Simulation summary

When a substrate-free Hf0.5Zr0.5O2 film with a thickness of 6 cation layers, cut parallel to the (100) plane of the polar Pca21 crystal (polar axis: c, cation order: alternating Hf/Zr planes, cell: 2×1, adsorbates: none) is calculated with LDA on r2SCAN+rVV10 geometries (remark: not checked against measurements), the surface energy (mean of both faces) is 1.77 J/m2, the energy relative to the bulk monoclinic (P21/c) phase is 514.0 meV per cation, the energy of the crystal that it was cut from relative to the bulk monoclinic (P21/c) phase is 43.3 meV per cation and the vacuum level at the polarization's positive face minus that at its negative face is -0.65 eV.

When an m-ZrO2 (111) slab in vacuum (P21/c, 5 cation layers) (double-sided HCl adsorption, 3 per side per 49 Å² cell) is calculated with one-shot HSE06 on r2SCAN+rVV10 orbitals and geometries (remark: not checked against measurements), the surface energy (mean of both faces, relative to the crystal and free HCl at 0 K) is 0.09 J/m2, the energy relative to the bulk monoclinic (P21/c) phase and free HCl at 0 K is 28.9 meV per cation and the energy change from the bare film (per HCl taken up, negative if favorable) is -1.181 eV.

We ran LDA on r2SCAN+rVV10 geometries on an m-HfO2 (011) slab in vacuum (P21/c, 8 cation layers) (3 O replaced by 2 F apiece on each surface per 37 Å² cell) (remark: not checked against measurements) and found that its surface energy (mean of both faces, relative to the crystal and free HF and H2O at 0 K) is -0.76 J/m2, its energy relative to the bulk monoclinic (P21/c) phase and free HF and H2O at 0 K is -220.7 meV per cation, its energy change from the bare film (per O replaced by 2 F, taking up HF and giving off H2O, negative if favorable) is -2.010 eV and its magnitude of the difference between its faces' vacuum levels is 0.00 eV.